Calculated properties

[r2SCAN] Si3N4, (0001) surface slab, with a thickness of about 7 Å: calculated Eg^dir = 2.362 eV
[HSE06@PBE] skippenite (Bi2Se2Te), atomically thin sheet, 2L: VBM depth below vacuum = 5.89 eV
[PBE] W3Mo5N8 (No. 8), neutral W on the Mo site (site 3 of 3), 32-atom supercell, elemental reference states: ΔEf = 0.45 eV
[PBE+D3(BJ)] claudetite (As2O3) (P21/c): average layer-to-layer distance = 6.399 angstrom
[PBEsol] Co2ZrSi2 (I4/mmm), neutral Si vacancy, 25-atom cell: average outward movement of the atoms coordinating the defect site = -0.142 angstrom, largest displacement of a host atom = 0.187 angstrom
[vdW-DF-C09] HfZrSi4 (No. 51), (100)-oriented surface, 7.3 Å thick: density of states within about 0.2 eV of the Fermi energy = 0.414 states/eV per atom
[PBE] Ba2CaPbZr4O12 (No. 139): calculated VBM–CBM gap = 3.46 eV
[PBEsol] hexagonal ZnTe (No. 186), (10-10)-oriented surface, 11.1 Å thick: VBM depth below vacuum = 5.16 eV; vs measured: ZnTe (F-43m): ionisation energy 5.79 eV
[MACE-MPA-0+D3(BJ) (machine-learned potential)] In6GaAlN8 (No. 156), neutral vacant In site (site 2 of 2), 32-atom supercell, elemental reference states: ΔEf = 5.62 eV
[PBE+D3(BJ)] NbWSe2Te2 (No. 187), substitutional Sb on the Te site, dopant: Sb, 25%: density of states within about 0.4 eV of the Fermi energy = 0.400 states/eV per atom
[revTPSS] YSc2In2N5 (No. 107), (110)-oriented surface, 7.0 Å thick (remark: doubtful: it includes the strain energy of another functional's geometry): surface energy σ = 1.04 J/m²
[PBE] SrZn2Si2 (No. 44), (010)-oriented surface, 4.4 Å thick: average distance from each atom to its closest neighbor = 2.623 angstrom, separation of the film's two opposite outermost atomic planes = 2.737 angstrom, smallest interatomic separation = 2.385 angstrom
[PBE+D3(BJ)] SnO2 (P-3m1), sheet, 1 layer: VBM depth below vacuum = 8.36 eV; vs measured: SnO2 (P42/mnm): ionisation energy 7.9 eV (valence band maximum relative to vacuum)
[PET-MAD-S 1.6 (machine-learned potential)] Li3N (P6/mmm): formation energy from the elements = -0.46 eV per atom; vs measured: formation enthalpy -164 kJ/mol, or -0.425 eV/atom
[PET-OMat-S (machine-learned potential)] TaTiSi2 (No. 166): V/N = 16.8 Å3/atom
[PBEsol] Zn2HgSeTe2 (No. 156), substitutional Mn on the Zn site (next to 3 Se and 1 Te), substitution level 1/8 (remark: doubtful): total magnetic moment per cell = 4.97 Bohr magnetons, maximum local spin moment = 4.227 Bohr magnetons
[r2SCAN] Si6GeC5 (No. 157), neutral vacant Si site (site 1 of 3), simulation box of 36 atoms (remark: doubtful: the moment doesn't fit the electron count, so bands are partly filled on this k-mesh): total magnetic moment per cell = 0.532 Bohr magnetons, maximum local spin moment = 0.109 Bohr magnetons
[PET-OMAD-S (machine-learned potential)] LaSc3Ge4Si4 (No. 21): highest Γ-point phonon frequency of the simulation cell = 460.8 cm^-1
[r²SCAN+D4] InAs, (110) surface slab, with a thickness of about 9 Å: VBM depth below vacuum = 5.14 eV
[PBE+D3(BJ)] Ga2SeS (No. 186), atomically thin sheet, 1 monolayer (remark: doubtful): CBM depth below vacuum = 3.66 eV
[PBE] Cd3Hg2SeTe4 (No. 119), (100)-oriented surface, 7.0 Å thick: VBM depth below vacuum = 5.12 eV
[PBE0@PBE] NaLuO2 (No. 141): calculated Eg^dir = 6.637 eV
[PBE] InBP2 (No. 160), substitutional S on the P site (3-fold site), 1 in every 14, with -1% equibiaxial strain parallel to (0001) in the ordered crystal's frame: density of states within about 0.4 eV of the Fermi energy = 0.164 states/eV per atom
[PET-MAD-S 1.6 (machine-learned potential)] TiSi (Cmmm), (010) surface, 10.5 Å film: surface energy σ = 1.29 J/m²
[PET-OMAD-S (machine-learned potential)] Pb3S2Se (No. 71), (001)-oriented surface, 12.7 Å thick: surface energy σ = 0.41 J/m²
[PBEsol] CuAu-I-type Ga2SbAs: bulk modulus = 59 GPa
[WC] AgAl (No. 141), (001)-oriented surface, 8.4 Å thick: E_vac − EF = 4.49 eV
[PBEsol] La4Hf3TiO14 (R-3m): V/N = 13.6 Å3/atom
[PBE] ScInN2 (No. 12), neutral vacant Sc site (site 1 of 2), simulation box of 24 atoms (remark: doubtful: the moment doesn't fit the electron count, so bands are partly filled on this k-mesh): total magnetic moment per cell = 1.803 Bohr magnetons, maximum local spin moment = 0.219 Bohr magnetons
[r2SCAN] TiP-type HfP, (11-20)-oriented surface, 9.1 Å thick: average distance from each atom to its closest neighbor = 2.513 angstrom, separation of the film's two opposite outermost atomic planes = 7.705 angstrom, smallest interatomic separation = 2.447 angstrom
[r2SCAN] GaAlTeO6 (P-421m), (100) surface, 6.9 Å film: surface energy σ = 1.53 J/m²
[PBEsol] ScSbGa2YN5 (No. 44): density of states within about 0.4 eV of the Fermi energy = 0.195 states/eV per atom